Simulation summary

hydroxylated monoclinic HfO2(-111) surface (2.3 terminal OH/nm², 2.3 bridging OH/nm²), O atom (in C7H12NOZr; bonded to H and Zr, and to Hf of the surface) of the adsorbed product of the step O-Zr(C5H5)(NMe2)2* + H2O → O-Zr(C5H5)(NMe2)(OH)* + HNMe2 (earlier: ZrCp(NMe2)3 binds at O-H and loses NMe2 as HNMe2), surface coverage 0.76 nm⁻² | PBEsol ΔSCF on r²SCAN+rVV10 geometries (remark: its lab check passed, but had no case like this; the product may have lower forms) | E_B(O 1s) (adsorbate-free surface E_vac = 0, calibrated to one experimental line): 537.18 eV | O 1s chemical shift referenced to the substrate's own O 1s line: 1.83 eV
ZnO(10-10) (wurtzite, clean surface), O atom (in C3H7O; bonded to C, and to 2 Zn of the surface) of the adsorbed product of the step Ti(OiPr)4 → Ti(OiPr)3* + OiPr*, surface coverage 0.75 nm⁻² | HSE06 ΔSCF on r²SCAN+rVV10 geometries (remark: its lab check passed, but had no case like this; the product may have lower forms) | E_B(O 1s) (adsorbate-free surface E_vac = 0, calibrated to one experimental line): 535.61 eV | O 1s chemical shift referenced to the substrate's own O 1s line: 0.24 eV
hydroxylated hexagonal La2O3(0001) with a surface OH concentration of 10.0 × 10¹⁴ cm⁻², surface O atom (bonded to H and La, and to Al of the adsorbate; 1.1 Å above the adsorbate-free surface's top heavy atom) beside the adsorbed product of the step O-H* + O-AlMe(OiPr)* → (O)2Al(OiPr)* + CH4 (earlier: AlMe2(OiPr) monomer binds at O-H and loses Me as CH4), surface coverage 0.83 nm⁻² | r²SCAN ΔSCF on r²SCAN+rVV10 geometries (remark: its lab check passed, but had no case like this; one of several forms of this termination; the surface is metastable, as it has a lower form; the product may have lower forms; a little less sure, as it converged slowly) | E_B(O 1s) (adsorbate-free surface E_vac = 0, calibrated to one experimental line): 535.64 eV
amorphous Al2O3 surface at a coverage of 7.2 OH per nm², O atom (bonded to C and Si, and to Al of the surface) of intact adsorbed SiPh(OMe)3, surface coverage 0.45 nm⁻² | r²SCAN ΔSCF on r²SCAN+rVV10 geometries (remark: its lab check passed, but had no case like this; one small patch, and a learned potential made the glass; the surface is metastable, as it has a lower form) | E_B(O 1s) (adsorbate-free surface E_vac = 0, calibrated to one experimental line): 538.75 eV | O 1s chemical shift referenced to the substrate's own O 1s line: 2.72 eV | initial-state component of the O 1s binding energy shift with respect to the substrate line: 2.40 eV | O 1s core-level shift from the substrate line (final-state part only): 0.32 eV